Calculated properties

chalcopyrite AgGaTe2, selenium on the silver site (Se_Ag), 1-in-8 replacement
functional: MS1
calculated largest spacing between adjacent energy levels near the Fermi level: 0.382 eV
calculated energy gap between occupied and unoccupied states: 0.000 eV
experimental value: undoped AgGaTe2 (chalcopyrite, I-42d): band gap 1.32 eV (300 K)